Calculations on tetragonal GaAl$_{6}$BSb$_{8}$ (P$\bar{4}$2m) with PET-OMAD-S (machine-learned potential) (remark: without LO-TO splitting) yield a highest Γ-point phonon frequency of 482 cm⁻¹. With WC, we obtain for trigonal NiCuMg (P3m1) a DOS near E$_{F}$ (about ±0.2 eV) of 0.606 states/eV per atom.